DFT results

Formula, Case, Theory, Remark, Result
bare Cu(111), "surface Cu atom (bonded to 9 Cu, and to Br of the adsorbate; level with the adsorbate-free surface's top heavy atom; one of 10 alike) beside reacted SnBr4 (split into Br2Sn (on Cu) and 2 × Br (on Cu)), coverage 1.14 per nm²", PBEsol ΔSCF on r2SCAN+rVV10 geometries, "its lab check passed, but had no case like this; other products may be lower", "core-level Cu 2p3/2 binding energy (from the Fermi level, calibrated to one measured line) 932.66 eV; core-level Cu 2p3/2 binding-energy shift (relative to the substrate's own line) -0.15 eV"
bare Cu2O(111) surface, surface Cu atom (bonded to 2 O; 0.7 Å below the surface's top heavy atom; one of 12 alike), r2SCAN ΔSCF on r2SCAN+rVV10 geometries, "its lab check passed, but had no case like this; another termination may be more stable; the surface is metastable, as it has a lower form; its calibration, in a metal, may not carry over; less sure, as electrons probably drifted into a level that the hole pulls down; less sure for a transition metal in a compound", "core-level Cu 2p3/2 binding energy (from the vacuum level, calibrated to one measured line) 937.66 eV"